{"compound": "substitutional In on the Al site near the amorphous Al2O3/bixbyite In2O3(001) interface", "system": "0.9 Å into the amorphous Al2O3 from interface 1, at a site bonded to 4 O, Fermi level at the VBM of bixbyite In2O3, against tetragonal In and fcc Al", "method": "DFT-HSE06", "remark": "one site in one model; a hybrid's energy for a metal is a doubtful reference; not checked against measurements", "defect formation energy in charge state 0 [eV]": 4.61}
{"compound": "O_i point defect near the interface of a-Al2O3 on a-InGaZnO4", "system": "1.5 Å into the amorphous InGaZnO4 from interface 2, bonded to 1 In + 2 O at charge +2, bonded to 1 Al + 1 Ga + 1 In + 1 Zn at charge -2", "method": "DFT-HSE06", "remark": "one site in one model; includes a wider rearrangement of the stack; not converged with the cell's size; its depth differs with its charge; this method missed its lab check; includes rebonding", "ΔQ = (Σ mi ΔR_i²)^½ between charge states +1 and -2 [amu^½ Å]": 21.0}